compound & case & functional & remark & (+1/0) charge transition level above the VBM of β-Ga$_{2}$O$_{3}$ [eV] \\
\hline
missing O atom near the interface of noncrystalline Al$_{2}$O$_{3}$ with the β-Ga$_{2}$O$_{3}$($\bar{2}$01) surface & 1.4 Å deep in a-Al$_{2}$O$_{3}$, measured from interface 1 & HISS & one site in one model; a metastable level in HSE06; the same calculation in HSE06 missed its lab check & 4.34 \\
an O vacancy with added NH near the interface of amorphous SiO2 on β-Ga2O3(-201) & 1.0 Å into the β-Ga2O3 from interface 1 & DFT-r2SCAN & one site in one model; the passivant doesn't stay bonded at the defect; the same calculation in HSE06 missed its lab check & 0.57 \\